CrRh2O6 [P42/mnm] by DFT-r2SCAN → interband part of Im ε(ω) at a photon energy of 0.5 eV 21, interband part of Im ε(ω) at a photon energy of 0.75 eV 11, interband part of Im ε(ω) at a photon energy of 1 eV 13, interband part of Im ε(ω) at a photon energy of 1.25 eV 13, interband part of Im ε(ω) at a photon energy of 1.5 eV 7.0, interband part of Im ε(ω) at a photon energy of 2 eV 3.3
tetragonal La5CTe4 [I4] by r2SCAN+rVV10 → real part of the relative permittivity at 633 nm 6.0, absorptive part ε2 of the complex permittivity for 633 nm light 4.2
trigonal zirconium tungsten molybdate [P3m1] by r2SCAN+rVV10 → n-type DOS effective mass 2.2 m0, effective density of states in the conduction band at 300 K 8.1e+19 cm⁻³, CB1–CB2 separation 0.00 eV, effective mass of a hole (m*h) 4.3 m0, m*_DOS,h 13 m0, 300 K effective density of valence-band states NV 1.2e+21 cm⁻³
triclinic Au5In2Ge [P1] by DFT-r2SCAN → intensity reflection coefficient at 450 nm 71 %, intensity reflection coefficient at 550 nm 76 %, intensity reflection coefficient at 633 nm 78 %, intensity reflection coefficient at 650 nm 79 %
triclinic BaFe2Nb4O14 [P-1] by r2SCAN+U shifted to the HSE06 gap → refractive index n for 589 nm light polarised at 32° to the c axis 1.92, 589 nm refractive index along an indicatrix axis inclined at 26° to b 1.96, refractive index for 589 nm light polarised at an angle of 32° to the a-axis 1.99
orthorhombic Na2CeCl5 [Cmcm] by r2SCAN+U shifted to the HSE06 gap → refractive index n along [100] at λ = 589 nm 1.52, index of refraction for b-polarized light (589 nm) 1.54, refractive index along the c axis at 589 nm 1.56
monoclinic RbBi2F8 [C2/m] by DFT-r2SCAN → DOS(EF) (with SOC) 0.23 per eV per atom
MgHf4Ru5 [P4/mmm] by DFT-r2SCAN → wavelength at the reflectance minimum 500 nm, dip reflectivity R_dip 44 %